crystal & symmetry & functional & enthalpy of formation [eV per atom] \\
\hline
Sc$_{8}$Fe$_{2}$Pt & No. 12 & r2SCAN & -0.16 \\
Eu7H12Br2 & P-6 & r2SCAN & -0.94 \\
Rb$_{4}$YAc$_{3}$O$_{8}$ & No. 166 & r2SCAN & -2.77 \\
Sr$_{2}$HgUS$_{5}$ & No. 36 & r2SCAN+rVV10 & -1.75 \\
Sc$_{6}$Mn$_{2}$In & No. 71 & r2SCAN & -0.15 \\
C31H41ClCuN5O & P1 & r2SCAN+rVV10 & -0.12 \\
K$_{3}$CePm$_{2}$Se$_{6}$ & No. 12 & r2SCAN+rVV10 & -2.04 \\
C$_{13}$H$_{7}$F$_{4}$N & No. 4 & r2SCAN+rVV10 & -0.29 \\